We ran SevenNet-0 (machine-learned potential) on CaLuAl4Ge4 [P2/m] and found that its isotropic shear modulus μ (Hill approximation) is 11.06 GPa and its isotropic Young's modulus in the Voigt–Reuss–Hill (VRH) scheme is 31.27 GPa.